With HSE06 on r²SCAN geometries, we obtain for Mg_Ga at the (0001) I2 stacking fault in GaN in No. 186 (q = -1) (remark: not checked against measurements) a dopant segregation energy at the site closest to the fault plane, taken from the side of the polar fault with the lower dopant energy, negative values meaning segregation is favored of 0.138 eV and a minimum segregation energy over sites near the planar fault, for the side of the polar fault on which the defect has the lower energy, negative if bound to the fault of 0.049 eV.
With HSE06 on r²SCAN geometries, we obtain for Zr_Si at the (110) APB in SiC in No. 216 (with an in-plane translation away from the ideal structure, q = 0) (remark: not checked against measurements; the reference site may not be converged) a ΔE_seg (site adjacent to the fault plane, nearest position, negative = segregation favored) of 0.347 eV and a segregation energy at the lowest-energy site near the fault (negative = bound) of -0.543 eV.
Calculations on gallium substituting for a single rhodium atom 0.5 Å beneath the silicon-terminated (011) surface of RhSi in the MnP structure (lattice constants ordered b < a < c, gallium displaced from the site upon relaxation) with rev-vdW-DF2 (remark: this method missed its lab check on pure metals; reference state: a whole plane shifted sideways, so it may depend on the slab's size) yield an impurity segregation energy, E(this site) − E(same site type 3.3 Å deep) of -0.73 eV.
With r²SCAN, we obtain for Si_Al at the (110) APB in AlAs in No. 216 (with an in-plane translation away from the ideal structure, q = +1) (remark: not checked against measurements; the reference site may not be converged) a ΔE_seg (site adjacent to the fault plane, nearest position, negative = segregation favored) of -0.726 eV.
Calculations on Mn_Al at the (0001) I2 stacking fault in AlN in No. 186 (q = -1) with HSE06 on r²SCAN geometries (remark: not checked against measurements) yield a dopant segregation energy at the site closest to the fault plane, taken from the side of the polar fault with the lower dopant energy, negative values meaning segregation is favored of 0.100 eV and a minimum segregation energy over sites near the planar fault, for the side of the polar fault on which the defect has the lower energy, negative if bound to the fault of -0.025 eV.
With PBEsol on r²SCAN geometries, we obtain for Os substituting for Al at the unstable stacking fault for 1/6[11-2] slip on (111) in Al in No. 225 (remark: not checked against measurements) a ΔE_seg (site adjacent to the fault plane, nearest position, negative = segregation favored) of 0.153 eV and a segregation energy at the lowest-energy site near the fault (negative = bound) of -0.057 eV.
Calculations on Ni on Os's site at the I2 stacking fault on (0001) in Os in P63/mmc with PBEsol on r²SCAN geometries (remark: not checked against measurements; the reference site may not be converged) yield a ΔE_seg (site adjacent to the fault plane, nearest position, negative = segregation favored) of -0.262 eV.
Calculations on niobium on the titanium sublattice at the (001) stacking fault in TiSi2 in No. 70 (1/4[110] translation, with b the shortest axis and c the longest) with PBEsol on r²SCAN geometries (remark: not checked against measurements) yield a ΔE_seg (site adjacent to the fault plane, nearest position, negative = segregation favored) of -0.048 eV.
Calculations on In on Ge's site at the intrinsic stacking fault on (111) in Ge in Fd-3m (charge 0, with its carrier, as in a heavily doped crystal) with HSE06 on r²SCAN geometries (VASP) (remark: not checked against measurements; the cell has little or no gap) yield a ΔE_seg (site adjacent to the fault plane, nearest position, negative = segregation favored) of -0.106 eV.
With r²SCAN+rVV10 on rescaled rev-vdW-DF2 geometries, we obtain for substitutional O at a top-layer Si site of Co/Si-terminated CoSi(100) (O displaced from the lattice site after relaxation) (remark: the same calculation in rev-vdW-DF2 missed its lab check on pure metals; the slab may have a lower magnetic state) an impurity segregation energy, E(this site) − E(same site type 4.4 Å deep) of -1.83 eV.
With HSE06 on r²SCAN geometries, we obtain for Ca substituting for Zn at a prismatic stacking fault (PSF) on (11-20) in ZnO in No. 186 (shift vector 1/2[1-101], supercell charge 0) (remark: not checked against measurements) a ΔE_seg (site adjacent to the fault plane, nearest position, negative = segregation favored) of -0.131 eV.
With PBEsol on rescaled r²SCAN geometries (VASP), we obtain for C on Ga's site at the intrinsic stacking fault on (111) in GaP in F-43m (charge +1) (remark: not checked against measurements; uncertain by about 0.005 eV from the potential step across the fault) a dopant segregation energy at the site closest to the fault plane, taken from the side of the polar fault with the lower dopant energy, negative values meaning segregation is favored of 0.011 eV and a minimum segregation energy over sites near the planar fault, for the side of the polar fault on which the defect has the lower energy, negative if bound to the fault of -0.028 eV.
With PBEsol on r²SCAN geometries, we obtain for Ti substituting for Pt at the unstable stacking fault for 1/6[11-2] slip on (111) in Pt in No. 225 (remark: not checked against measurements; the reference site may not be converged) a ΔE_seg (site adjacent to the fault plane, nearest position, negative = segregation favored) of -0.004 eV and a segregation energy at the lowest-energy site near the fault (negative = bound) of -0.068 eV.
With r²SCAN, we obtain for Se substituting for Mo at the unstable stacking fault for 1/2[11-1] slip on (112) in Mo in No. 229 (remark: not checked against measurements) a ΔE_seg (site adjacent to the fault plane, nearest position, negative = segregation favored) of -1.400 eV.
With PBEsol on r²SCAN geometries, we obtain for In substituting for Au at the unstable stacking fault for 1/6[11-2] slip on (111) in Au in No. 225 (remark: not checked against measurements) a ΔE_seg (site adjacent to the fault plane, nearest position, negative = segregation favored) of -0.076 eV.
Calculations on Ge on Cu's site at the top of the slip by 1/6[11-2] on (111) in Cu in Fm-3m with RPBE on r²SCAN geometries (remark: not checked against measurements) yield a ΔE_seg (site adjacent to the fault plane, nearest position, negative = segregation favored) of -0.073 eV.
With RPBE on r²SCAN geometries, we obtain for Os on Ir's site at the coherent twin boundary on (111) in Ir in Fm-3m (remark: not checked against measurements) a ΔE_seg (site adjacent to the fault plane, nearest position, negative = segregation favored) of -0.032 eV.
With r²SCAN, we obtain for Al_Ru at the (0001) I2 stacking fault in Ru in No. 194 (remark: not checked against measurements; the reference site may not be converged) a ΔE_seg (site adjacent to the fault plane, nearest position, negative = segregation favored) of -0.413 eV.
Calculations on B_Si at the (111) extrinsic stacking fault in Si in No. 227 (net charge 0, dopant plus its carrier, as at high doping levels) with PBEsol on rescaled r²SCAN geometries (VASP) (remark: not checked against measurements) yield a ΔE_seg (site adjacent to the fault plane, nearest position, negative = segregation favored) of -0.039 eV.
Calculations on Nb on Ta's site at the stacking fault on (0001) in TaSi2 in P6222 (with a shift of 1/6[2-1-10]) with PBEsol on r²SCAN geometries (remark: not checked against measurements) yield a ΔE_seg (site adjacent to the fault plane, nearest position, negative = segregation favored) of -0.004 eV.
Calculations on H interstitial at the (111) intrinsic stacking fault in InAs in No. 216 (q = +1) with HSE06 on r²SCAN geometries (VASP) (remark: not checked against measurements; uncertain by about 0.005 eV from the potential step across the fault) yield a minimum segregation energy over sites in the planar fault, for the side of the polar fault on which the defect has the lower energy, negative if bound to the fault of -0.040 eV.
Calculations on Hf_Ni in NiSi(111) (Ni/Si-terminated, site depth 0.3 Å) (lattice constants ordered b < a < c, hafnium displaced from the site upon relaxation) with rev-vdW-DF2 (remark: this method missed its lab check on pure metals; reference state: metastable, as a structure with a displaced host atom lies lower) yield an impurity segregation energy, E(this site) − E(same site type 4.0 Å deep) of -1.50 eV.
With RPBE on rescaled rev-vdW-DF2 geometries, we obtain for one Br atom filling a single Nb vacancy 3.3 Å beneath the Si-terminated (10-12) facet of NbSi2 (Br displaced from the lattice site after relaxation) (remark: the same calculation in rev-vdW-DF2 missed its lab check on pure metals; a host atom moved far off its site; metastable, as a structure with a displaced host atom lies over 1 eV lower; reference state: a host atom moved far off its site) an impurity segregation energy, E(this site) − E(same site type 4.1 Å deep) of -0.39 eV.
With rev-vdW-DF2, we obtain for Al replacing one Si atom at a depth of 3.1 Å in Ni-terminated δ-Ni2Si(100) (b < a < c setting) (remark: this method missed its lab check on pure metals) an impurity segregation energy, E(this site) − E(same site type 3.5 Å deep) of 0.09 eV.
Calculations on Mn_Zn at the (111) intrinsic stacking fault in ZnTe in No. 216 (q = 0) with r²SCAN (remark: not checked against measurements) yield a ΔE_seg (site adjacent to the fault plane, nearest position, negative = segregation favored) of -0.019 eV and a change in fault energy per 1% of sites, estimated for a dilute random solid solution of -0.2 mJ/m².
Calculations on C on In's site at the coherent twin boundary on (111) in InP in F-43m (a rotation twin, charge +1) with HSE06 on r²SCAN geometries (VASP) (remark: not checked against measurements; uncertain by about 0.005 eV from the potential step across the fault) yield a dopant segregation energy at the site closest to the fault plane, taken from the side of the polar fault with the lower dopant energy, negative values meaning segregation is favored of 0.043 eV and a minimum segregation energy over sites near the planar fault, for the side of the polar fault on which the defect has the lower energy, negative if bound to the fault of -0.035 eV.
Calculations on Pb substituting for Ag at the unstable stacking fault for 1/6[11-2] slip on (111) in Ag in No. 225 with RPBE on r²SCAN geometries (remark: not checked against measurements) yield a ΔE_seg (site adjacent to the fault plane, nearest position, negative = segregation favored) of -0.065 eV.
With BEEF-vdW on rescaled rev-vdW-DF2 geometries, we obtain for substitutional Si at the Zr site 4.3 Å below the surface of Si-terminated ZrSi2(021) (axes c < a < b) (remark: the same calculation in rev-vdW-DF2 missed its lab check on pure metals; reference state: metastable, as a structure with a displaced host atom lies lower) an impurity segregation energy, E(this site) − E(same site type 4.6 Å deep) of 0.00 eV.
Calculations on C on As's site at the intrinsic stacking fault on (111) in GaAs in F-43m (charge -1) with PBEsol on rescaled r²SCAN geometries (VASP) (remark: not checked against measurements; uncertain by about 0.005 eV from the potential step across the fault) yield a dopant segregation energy at the site closest to the fault plane, taken from the side of the polar fault with the lower dopant energy, negative values meaning segregation is favored of 0.056 eV and a minimum segregation energy over sites near the planar fault, for the side of the polar fault on which the defect has the lower energy, negative if bound to the fault of 0.015 eV.
Calculations on Y_Ga at the (110) APB in GaSb in No. 216 (q = 0) with r²SCAN (VASP) (remark: not checked against measurements) yield a ΔE_seg (site adjacent to the fault plane, nearest position, negative = segregation favored) of 0.613 eV and a segregation energy at the lowest-energy site near the fault (negative = bound) of -0.057 eV.
With r²SCAN, we obtain for Be replacing B at the coherent twin interface with (111) twin plane in BN in No. 216 (rotational twin, defect charge q = -1) (remark: not checked against measurements) a dopant segregation energy at the site closest to the fault plane, taken from the side of the polar fault with the lower dopant energy, negative values meaning segregation is favored of -0.045 eV.
Calculations on Ti_Al at the (111) intrinsic stacking fault in AlP in No. 216 (q = +1) with HSE06 on r²SCAN geometries (VASP) (remark: not checked against measurements; uncertain by about 0.005 eV from the potential step across the fault) yield a dopant segregation energy at the site closest to the fault plane, taken from the side of the polar fault with the lower dopant energy, negative values meaning segregation is favored of 0.003 eV and a minimum segregation energy over sites near the planar fault, for the side of the polar fault on which the defect has the lower energy, negative if bound to the fault of -0.007 eV.